cyclo[C(CH$_3$)(SiI$_3$)CHCHCHCH]* dissociating to (MeCp)* + SiI$_3$* on the silicon-terminated HfSi(210) surface (axes b < c < a) by rev-vdW-DF2 (remark: this method missed its lab check; an adsorbate has partly split; it probably has a faster way to split; further bonds break past the saddle) => forward barrier E$_a$,fwd, referenced to the adsorbed reactant 0.53 eV
amorphous indium gallium zinc oxide with an atomic ratio of In:Ga:Zn = 5:1:6, O atom (bonded to 2 In, 1 Ga and 1 Zn; to 1 In, 1 Ga and 1 Zn without the defect; 3.23 Å from the defect) at interstitial H (charge -1; as a hydroxyl; nearest metals In at 2.6 Å, In at 2.6 Å, In at 2.6 Å, Ga at 2.7 Å and Zn at 2.9 Å) by HSE06 on r2SCAN geometries (remark: such values missed their lab check; a learned potential made the glass; it may ionize in a larger cell; metals trap two of the electrons, and in HSE06 such forms are almost never as stable as charge +1; includes a lasting rearrangement of the glass) => electric quadrupole coupling constant C_Q of the O-17 nucleus 2.51 MHz
second transition state in the aqueous cleavage of the Si-C bond of SiF3-C(SiH3)3 (a cluster model of SiC or SiCO) by F⁻, 3 further explicit waters, etchant at 1 mol/L, associative path; at this point: Si-O forms by ωB97M-V/SMD//B3LYP-D4 => Si-C WBO (bond to leaving group) 0.69, intrinsic atomic orbital partial charge on the central silicon atom 1.93 e, IAO charge on the leaving C -1.45 e, Si-O Wiberg bond order (forming bond) 0.07
bond scission in Co(CH$_2$CHCH$_2$)(CO)$_3$* to give Co(CO)$_3$* and CH$_2$CHCH$_2$* on Si-terminated CoSi$_2$(111) with a pre-existing Cl adlayer of 8.1 atoms per nm², slab cell with a surface area of 1.49 nm² by harmonic transition-state theory on RPBE//rev-vdW-DF2 (remark: the surface itself rearranges; a lower path may have been missed; may be too fast, as any rise to the separated fragments isn't counted; the reactant is unbound in this method, so this means little) => log10 k$_f$(200 °C) in s⁻¹ -20.5, log10 k$_f$(300 °C) in s⁻¹ -14.6, log10 k$_f$(400 °C) in s⁻¹ -10.5
transition state for conversion of W(CH$_3$)$_5$Cl and HCl into W(CH$_3$)$_4$Cl$_2$ and CH$_4$ by homogeneous vapor-phase protonolysis, along the singlet reaction coordinate by ωB97X-D3(BJ) => distance between the H and C atoms of the bond being made 1.61 Å, Mayer bond order between the bond-forming H and C atoms 0.19
Si-site Au complexed with H in the vicinity of the Si(001)–Si$_4$O$_5$N$_2$ interface, 3.4 angstroms inside the silicon from interface 1 by hybrid DFT (HSE06) (remark: one site in one model; not checked against measurements) => trap energy E$_T$ − E$_V$ for the +1/0 transition, referenced to the Si valence band 0.02 eV, trap energy E$_T$ − E$_V$ for the 0/-1 transition, referenced to the Si valence band 0.73 eV
m-zirconia, mercury on the zirconium site (HgZr), charge -1, spin 1/2, about C1 symmetry, nucleus: Hg with 6 O at 2.12 to 2.43 Å, part of the defect, 2.2 Å from the atom with the most spin by PBEsol on HSE06 geometries (remark: this charge is never the stable one; the isotropic part lacks core polarization) => isotropic ¹⁹⁹Hg hyperfine coupling a -754 MHz, anisotropic ¹⁹⁹Hg hyperfine constant b (A∥ = a + 2b) -116 MHz
baddeleyite-type hafnium oxide, sulfur-yttrium pair (SO–YHf), charge 0, spin 1/2, on the O site with 3 Hf at a mean 2.08 Å, about C1 symmetry, nucleus: Hf with 7 O at 2.06 to 2.27 Å and 1 S at 2.76 Å, 2.76 Å from the atom with the most spin by r2SCAN on HSE06 geometries (remark: this charge is never the stable one; the isotropic part lacks core polarization) => isotropic hyperfine coupling constant of ¹⁷⁷Hf -10.3 MHz, dipolar ¹⁷⁷Hf hyperfine coupling constant T (A∥ = a$_{iso}$ + 2T) 0.29 MHz
Ir(111), with a quarter layer of O in fcc hollows (2×2), Cl atom (bonded to Ir of the surface) of reacted TaCl5 (split into Cl4Ta (on Ir and O) and Cl (on Ir)), coverage 0.98 per nm² by r2SCAN ΔSCF on r2SCAN+rVV10 geometries (remark: not checked against measurements; other products may be lower) => ΔE$_B$(Cl 2p3/2) + Φ(adsorbate-free surface), relative to the average over 5 Cl bonded to Ta in gaseous TaCl$_5$ -3.49 eV, initial-state part of the Cl 2p3/2 shift (relative to Cl bonded to Ta in gaseous TaCl5, a mean over 5 such atoms, after adding the adsorbate-free surface's work function) -0.80 eV, final-state (screening) part of the Cl 2p3/2 shift (relative to Cl bonded to Ta in gaseous TaCl5, a mean over 5 such atoms, after adding the adsorbate-free surface's work function) -2.69 eV
S-substituted GaAlAs$_2$ (P-4m2, 3.12% of As atoms replaced, dopant density 6.8×10²⁰ cm⁻³), ordered-alloy model without spin-orbit coupling, periodic arrangement of neutral dopant atoms, undoped bulk r2SCAN cell dimensions by TASK on r2SCAN geometries (remark: not checked against measurements) => no. of mobile electrons per dopant atom 1
beta-Ga2O3 (space group C2/m), Hf on Ga's site next to interstitial O, in its lowest form at each charge by DD-r2SCAN (remark: not checked against measurements) => lowest principal value of the defect elastic dipole, q = -1, Fermi energy at the valence-band maximum (expansion positive) 17.7 eV, middle principal elastic dipole moment at charge -1, Fermi level at VBM (sign convention: positive expands the crystal) 24.1 eV, largest elastic dipole eigenvalue at charge -1, Fermi energy at the valence-band maximum (positive if the lattice expands) 25.8 eV
Hf$_2$Si$_2$O$_5$N$_2$ with an amorphous structure, reaction Hf-O + NH3 → Hf-NH2 + H-O of one molecule with one Hf-O bond, at one 1.89 Å bond picked as typical, with the attacked Hf bonded to 3 O and 2 N, and the leaving O to 1 Si and 1 Hf at an angle of 157° to the bond, at the transition state by r2SCAN+rVV10 (remark: a learned potential made the glass; the attacked bond doesn't fully break) => atoms-in-molecules (AIM) charge on the Hf undergoing attack 2.52 e, AIM charge on the departing oxygen atom -1.43 e, Bader charge of the nitrogen from the molecule -1.36 e, q$_{Bader}$(transferred H) 0.65 e
amorphous Ga-Zn oxide (Ga:Zn = 1:2), O atom (bonded to 1 Ga and 3 Zn; to 1 Ga and 2 Zn without the defect; 3.58 Å from the defect) at an O vacancy holding one H (charge -1; as H on metal; the missing O was bonded to 2 Ga and 1 Zn; nearest metals Zn at 1.8 Å, Ga at 1.9 Å, Ga at 2.1 Å, Zn at 2.7 Å and Ga at 3.4 Å) by HSE06 on r2SCAN geometries (remark: such values missed their lab check; a learned potential made the glass; metals trap two of the electrons, and in HSE06 such forms are almost never as stable as charge +1) => electric quadrupole coupling constant C_Q of the O-17 nucleus 3.60 MHz
Sb-doped 2H-WSe$_2$ (P63/mmc) with 2.08% of Se sites substituted (6.7×10²⁰ cm⁻³), ordered uncharged dopants in a bulk layered crystal, r2SCAN+rVV10-optimized lattice of the undoped material, spin-orbit effects ignored by LAK on r2SCAN+rVV10 geometries (remark: not checked against measurements) => energy of the conduction valley at 0.25 of the way from K to H relative to the band edge in the undoped host 0.262 eV, change on doping in the energy of the conduction valley at 0.25 of the way from K to H relative to the band edge 0.020 eV, depth of the valence valley at K below the valence band edge in the undoped host 0.222 eV, variation with doping of the valence-band valley depth at K below the VB maximum -0.084 eV
reaction SiH3N(CH3)2* → N(CH3)2* + SiH3* on Co/Si-terminated CoSi(100) precovered with 1.9 (EtCp) per nm², slab cell with a surface area of 1.56 nm² by harmonic transition-state theory on RPBE//rev-vdW-DF2 (remark: an adsorbed state may be short-lived; it may split as it lands; only an estimate, as no saddle converged; may be too fast, as any rise to the separated fragments isn't counted) => log10 k$_f$(200 °C) in s⁻¹ 7.5, log10 k$_f$(300 °C) in s⁻¹ 8.6, log10 k$_f$(400 °C) in s⁻¹ 9.3
amorphous-state AlOF, ligand transfer F* + AlH(CH3)2 → H* + AlF(CH3)2, which hands H to a top Al atom (originally bonded to 4 F and 2 O), 1.39 nm² slab cell by HSE06-D3(BJ)//r2SCAN+rVV10 (remark: not checked against measurements; one site of one small amorphous model; the starting site has a lower form) => reactant adsorption energy before reaction (negative means binding) -2.01 eV, energy change from the separated reactants to the products as adsorbed, desorption not included -1.69 eV, reaction energy ΔE = E(separated products) − E(separated reactants), lowest-energy surface structure found -0.03 eV
Sc-terminated ScSi(010) with one Si atom 5.4 Å below the surface replaced by Hf, in the c < a < b setting by rev-vdW-DF2 (remark: run without spin, though it may be magnetic) => perpendicular height of hafnium measured from the outermost atoms of the clean surface -5.15 Å, off-site displacement of Hf 0.23 Å, distance between Hf and the closest Si atom 2.62 Å, distance between Hf and the closest Sc atom 2.83 Å, Hf Bader charge -0.33 e, maximum host-atom displacement Δr$_{max}$ 0.30 Å
additional silver atom in the amorphous TiO$_2$ matrix, charge state q = +1, arithmetic mean over cells by DFT (r2SCAN) (remark: a learned potential made the glass) => Bader charge of Ag at the transition state of migration 0.68 e, total magnetisation at the diffusion saddle point 0.0 μB, nearest-neighbor distance of Ag at the transition state of migration 2.11 Å, strain energy of the glass at the transition state of migration 1.30 eV
hafnium on the boron site in freestanding monolayer h-BN by r2SCAN+rVV10 with spin–orbit coupling (remark: the conduction band edge is a weakly bound state; such values missed their lab check) => (0/1+) charge transition level below the CBM 3.83 eV
wurtzite AlN (space group P63mc), C on N's site next to Li on Al's site, charge -2, spin 1/2, about C3v symmetry, nucleus: Al with 4 N at 1.83 to 1.91 Å, 4.88 Å from the atom with the most spin, mean of 3 alike by PBEsol on HSE06 geometries (remark: the isotropic part lacks core polarization) => a$_{iso}$(²⁷Al) 3.65 MHz, b(²⁷Al) = (A$_∥$ − A$_{iso}$)/2 0.57 MHz
gas-phase ion-pair formation e⁻ + YH(NEtMe)2 → Y(NEtMe)2⁺ (rearranged) + H⁻ + e⁻ by PBE0-D3(BJ)//ωB97X-D3(BJ) (remark: not checked against measurements) => 0 K thermochemical limit for the reaction 7.18 eV
cubic yttrium oxide (space group Ia-3, no. 206), hydrogen interstitial (H$_\text{i}$), spin magnetic moments of 0 and 1 μB in charge states +1 and 0, respectively by hybrid DFT (HSE06) (remark: one charge is never the lowest (negative U)) => (0/1+) charge transition level above the VBM 5.10 eV, (0/1+) charge transition level below the CBM 0.56 eV
ceria (CeO2) (space group Fm-3m), Rh on Ce's site by DD-RSH-CAM (remark: less sure for a partly filled d or f shell; r2SCAN misplaces the host's 4f levels; an unsure finite-size correction) => (6+/7+) charge transition level above the VBM 0.95 eV, (6+/7+) charge transition level below the CBM 4.19 eV
Hf$_{0.25}$Zr$_{0.75}$O$_2$:Ti (Pca2₁, Ti on 3.12% of cation sites), fully relaxed (zero stress), one Zr$_{24}$Hf$_7$TiO$_{64}$ SQS realization, single ferroelectric domain, Voigt axes 1 ∥ long lattice vector and 3 ∥ P counted from fluorite by DFT (PBEsol) (remark: not checked against measurements) => elastic stiffness C$_{11}$ 352 GPa, elastic stiffness C$_{22}$ 375 GPa, elastic stiffness C$_{33}$ 365 GPa, elastic stiffness C$_{23}$ 122 GPa, elastic stiffness C$_{13}$ 103 GPa, elastic stiffness C$_{12}$ 136 GPa
interstitial oxygen near the interface between amorphous HfO$_2$ and the underlying amorphous In$_2$O$_3$, d = 2.3 Å from interface 2 (a-In$_2$O$_3$ side), In_1O_1 neighbour shell at q = +2, In_3 at q = -2, E$_F$ = E$_V$ of a-In$_2$O$_3$, O$_2$ molecule reservoir by hybrid DFT (HSE06) (remark: one site in one model; the defect moves or rebonds away from this site; not converged with the cell's size; its depth differs with its charge; not checked against measurements) => formation energy of the defect with charge q = -1 3.44 eV, formation energy of the defect with charge q = -2 5.16 eV
the aqueous cleavage of the Hf-N bond of Hf(OH)3-NHHf(OH)3 (a cluster model of the oxidised surface of a nitride of Hf) by HF, 3 further explicit waters, etchant at 1 mol/L, a path on which the metal first binds the new group by LC-ωPBE-D3(BJ)/SMD//B3LYP-D4 (remark: this method missed its lab check; the change with temperature is unreliable; the metal has fewer neighbors than in many solids, so may react far more easily than its film; the metal may hold too few waters; ωB97M-V's barriers on metals are below measured ones; forms with a further bridge, which can be much lower, were left out) => log₁₀(k$_{TST}$/s⁻¹) per bond (80 °C, [etchant] = 1 M) 2.6
Ti(C$_6$H$_6$)$_2$(g) + 2 SiHCl$_3$(g) + 20 H$_2$(g) → TiSi$_2$(s) + 12 CH$_4$(g) + 6 HCl(g) by ωB97M-V with measured sublimation enthalpies and rev-vdW-DF2's formation energy of the solid (remark: this method missed its lab check) => Δ$_r$H(298 K) -9.52 eV
fluorinated alpha-phase Al$_2$O$_3$(1-102) carrying 8.2 on-top F and 8.2 bridging F per nm², etch step *AlF + *O + HF(g) + H2O(g) → *AlF-F + *O-H + H2O(g), where F is shared with Al (HF splitting its H-F bond over AlF and O, with H2O as the proton's relay), at a site with one Al that starts bonded to O at 1.83, O at 1.85, O at 1.88, O at 1.94, O at 2.00 and F at 1.93 Å, 1.22 nm² cell by rev-vdW-DF2//r2SCAN+rVV10 (remark: not checked against measurements; other bonds change too; the surface is metastable, as it has a lower form) => energy of reaction for infinitely separated reactants and products 0.50 eV, reaction energy ΔE at the most favourable site found (isolated reactants to isolated products) -0.53 eV
AlOs (space group Pm-3m, no. 221), vacancy-mediated vanadium diffusion, substituting for Al, as a complex with a vacant Al site by optB86b-vdW on r2SCAN geometries (remark: the same calculation in r2SCAN missed its lab check; a lower, disordered structure isn't counted) => extrinsic diffusion activation energy (fixed vacancy concentration) 4.43 eV
amorphous In-Ga oxide (In:Ga = 2:1), O atom (bonded to 4 In; 2.72 Å from the defect) at an O vacancy holding one H (charge +1; as H on metal; the missing O was bonded to 4 In; nearest metals In at 2.2 Å, In at 2.2 Å, In at 2.5 Å, In at 2.6 Å and Ga at 3.6 Å) by DFT (r2SCAN) (remark: not checked against measurements; a learned potential made the glass; without the cell's charged background, about 0.2 eV higher per unit of positive charge; with the core hole its sign may differ) => O 1s BE shift (initial state only) vs. mean O BE of the defect-free film 0.39 eV, initial-state O 1s core-level shift (CLS) from the same atom's binding energy in the pristine structure -0.02 eV
MgO (space group Fm-3m), Ag on Mg's site, charge 0, spin 1/2, about D4h symmetry, nucleus: Mg with 6 O at 2.08 to 2.10 Å, 4.22 Å from the atom with the most spin, mean of 2 alike by DD-PBE0 on HSE06 geometries (remark: the isotropic part lacks core polarization) => ²⁵Mg isotropic hyperfine coupling constant -2.32 MHz, anisotropic ²⁵Mg hyperfine coupling constant b (A∥ = a + 2b) -0.46 MHz
anatase titanium dioxide (space group I4$_1$/amd, no. 141), manganese on the titanium site (MnTi), charge -1, spin 2, about D2d symmetry, nucleus: O with 1 Mn at 1.90 Å and 2 Ti at 1.95 Å, 1.9 Å from the atom with the most spin, mean of 2 alike by PBEsol on HSE06 geometries => isotropic ¹⁷O hyperfine constant A$_{iso}$ -1.09 MHz, A$_{dip}$(¹⁷O) (A∥ = A$_{iso}$ + 2A_dip) 1.97 MHz, ¹⁷O NQCC 2.11 MHz, Voronoi spin population of the atom 0.019 electrons